Compound & Case & Functional & Remark & Isotropic hyperfine interaction constant of the ¹⁷O nucleus [MHz] & Smallest-magnitude ¹⁷O A-tensor principal component [MHz] & Principal ¹⁷O hyperfine coupling constant of intermediate magnitude [MHz] & ¹⁷O hyperfine principal value (largest in magnitude) [MHz] \\
\hline
low-density a-InGaZnO$_{4}$ (ρ = 4.75 g/cm³) & O atom (neighbours Ga at 1.84 Å (which has 4 O), In at 2.16 Å (3 O), In at 2.19 Å (6 O); 2.89 Å from the defect) at an O vacancy (charge +1; the missing O was bonded to 2 In and 1 Zn; nearest metals In at 2.1 Å, Zn at 2.5 Å, In at 2.5 Å, Ga at 3.1 Å and Ga at 3.6 Å) & LAK on r²SCAN geometries & not checked against measurements; a learned potential made the glass; this form is never the stable one in HSE06 & -104 & -94.0 & -94.0 & -124 \\